crystal; symmetry; system; theory; remark; vacuum work function [eV]
N5 Sc1 Zr4; -; film, in (110) orientation,, slab thickness ca. 10 Å, Miller indices {210} in the underlying cubic lattice, O substitution at the outermost N positions; HSE06 hybrid DFT; -; 2.55
monoclinic ordered Hf0.5Ti0.5Te2; P2/m; ultrathin sheet, thickness of 2 layers; optB88-vdW; -; 5.08
VPtSe4; -; P substituting for Se (site 3 of 4) in a sheet, 6.25% P; DFT (PBEsol); doubtful; 4.68
Ge1 S1; -; point defect N_{S} in a sheet, with 3.7% nitrogen; r2SCAN meta-GGA; doubtful: a missing or small moment may come from starting with too little spin, or none; 6.11
V8Ru; I4/mmm; (101) surface, 5.6 Å film; r2SCAN meta-GGA; -; 3.83
Sr2Ag6In; P-3m1; (11-20) surface, 12.3 Å film; r2SCAN meta-GGA; -; 3.72
Pt8Ga; I4/mmm; (110) surface, 11.7 Å film; HISS; -; 5.60
Se8 V3 W1; -; neutral point defect v_{Se} (site 4 of 4) in a sheet, 36 atoms/cell; v2-sregTM; doubtful; 5.29
(110) tetragonal In1 Nb1 Ti2 surface; P4/mmm; film thickness 4.7 Å; HSE06 hybrid DFT; -; 4.55
Al3 Cu1 Ni2 Y3; -; film, in (10-10) orientation,, approximately 12 Å thick, indexed in the unit cell of the ordered structure; r2SCAN meta-GGA; -; 3.03
(110) tetragonal Cr1 W2 surface; I4/mmm; film thickness 10.8 Å; HSEsol; -; 5.02
TiOCl; Pmmn; sheet, 2 layers; DFT-LDA; -; 5.47
BaIr2Sn2; P4/nmm; (100) surface, 4.5 Å film; TASK; doubtful; 2.93
Pt5In; C2/m; (100) surface, 9.2 Å film; HSE06 hybrid DFT; -; 5.35
Cu1 In1 Mg1 Ti1; -; film, in (110) orientation,, ca. 11 Å thick, outermost indium exchanged for aluminum; r2SCAN meta-GGA; doubtful; 3.98
(010) monoclinic Pt2 Sn1 Sr2 surface; C2/c; film thickness 8.9 Å; mBEEF; -; 3.25